Calculated properties

formula  space group  system  theory  remark  principal component of A(¹⁷O) with the smallest absolute value [MHz]  ¹⁷O principal hyperfine coupling constant (middle by magnitude) [MHz]  principal component of A(¹⁷O) with the largest absolute value [MHz]  core correction A1c to the ¹⁷O Fermi-contact hyperfine coupling [MHz]
α-quartz SiO2  P3221  vacancy of O, charge -1, spin 1/2, about C1 symmetry, nucleus: O with 2 Si at 1.60 to 1.62 Å, 3.74 Å from the atom with the most spin  hybrid DFT (HSE06)  a lower, rearranged state exists  -8.32  -8.36  -10.6  0.26
monoclinic HfO2  P21/c  interstitial N next to interstitial N, charge -1, spin 1/2, about Ci symmetry, nucleus: O with 4 Hf at 2.15 to 2.26 Å, 4.54 Å from the atom with the most spin, mean of 2 alike  hybrid DFT (HSE06)  -  -1.99  -2.07  -3.56  0.33
alpha-aluminum(III) oxide  R-3c  C_{Al}-V_{Al} complex, charge -1, spin 1/2, about C1 symmetry, nucleus: O with 4 Al at 1.86 to 2.05 Å, 2.32 Å from the atom with the most spin  hybrid DFT (HSE06)  -  -5.18  -5.23  -69.1  17.4